DFT results

Q: What does CHGNet 0.3.0+D3(BJ) (machine-learned potential) give for K2Li2Se4Ti in C222?
A: The V/N is 24.7 Å³ per atom.

Q: What does rVV10 give for Au2InSbSn in P3m1?
A: The enthalpy of formation is -0.10 eV per atom.

Task: estimate the PBEsol result for BP2Ru3Ti3 in P-62m (on the lattice of Sc3Ru3BP2).
Answer: theoretical band gap 0.00 eV

Task: estimate the r²SCAN result for CaCuGe in P-6m2.
Answer: theoretical band gap 0.00 eV

Task: estimate the r²SCAN result for Ge2PdZr in P4/nmm.
Answer: ρ(300 K) 41.5 uOhm cm

Task: estimate the HSE06 result for OP2TiZr in C2/m.
Answer: average DOS within approximately ±0.2 eV of the Fermi level 0.116 states/eV per atom

Q: What does SevenNet-0 (machine-learned potential) give for PbTe2 in I4/mcm (+6.75% shear strain between [110] and [001])?
A: The frequency of the lowest Γ-point optical mode (negative values denote imaginary frequencies) is -34.64 1/cm.

Q: What does rVV10 give for Te2Zr in R-3m (-2.4% uniaxial strain along [11-20])?
A: The average DOS within approximately ±0.2 eV of the Fermi level is 0.319 states/eV per atom, the mean Fermi speed is 4.802 10⁵ m/s, the energy difference ΔE with respect to the unstrained lattice is 3.183 meV per atom and the uniaxial tensile stress (negative in compression) is -1.358 GPa.

Q: What does PBEsol give for CaIrO6Pt in P312 (remark: without LO-TO splitting)?
A: The highest phonon wavenumber at q = 0 (without LO–TO splitting) is 667 1/cm.

Q: What does B1WC give for S4Se2Sn2Zr in P3m1 (at 4 GPa)?
A: The theoretical direct band gap is 1.909 eV.

Q: What does HISS give for Ag4Pd4Ge in I4/mmm (on the lattice of Cu4Ag4Ge)?
A: The theoretical band gap is 0.00 eV.

Task: estimate the r²SCAN result for MgZnS2 in Pna21 (+1% biaxial strain in the (001) plane).
Answer: energy difference ΔE with respect to the unstrained lattice 1.621 meV per atom and average in-plane stress (σ_xx + σ_yy)/2 (tensile > 0) 1.213 GPa

Q: What does HSE06 give for AlGaSe4Sr in Ama2?
A: The m_e* is 0.42 m_e.

Q: What does MS2 give for AlB2-type MnB2 in P6/mmm?
A: The theoretical band gap is 0.00 eV.
Experimentally, MnB2 (P6/mmm) has a band gap of 0 eV (a metal, no gap).

Task: estimate the TM result for TaHfMoP3 in R3.
Answer: V/N 15.7 Å³ per atom

Task: estimate the HSE06 result for N2TaV in Pmn2_1.
Answer: average DOS within approximately ±0.2 eV of the Fermi level 0.191 states/eV per atom